Simulation summary

| compound | symmetry | system | theory | remark | result |
|---|---|---|---|---|---|
| Mo | Im-3m | substitutional Al-Ti pair (both on Mo sites), periodic simulation cell of 108 sites | PBEsol on rescaled r2SCAN geometries | the same calculation in r2SCAN missed its lab check on indium's pairs in Cu and Ag | binding energy of the lowest-energy configuration found (positive = attractive) -0.008 eV |
| Co | Fm-3m | Mn on one Co site paired with F displaced from the center of a second, vacant Co site, 108-site cell, d<sub>pair</sub> = 3.76 Å, site-to-site distance 4.30 Å, 2 host neighbors in common, CN(F–Co) = 4 | DFT-r2SCAN | this method missed its lab check on indium's pairs in Cu and Ag; r2SCAN overstates cobalt's moment; may include binding to the vacancy beside F | binding energy (positive for attraction) 0.060 eV |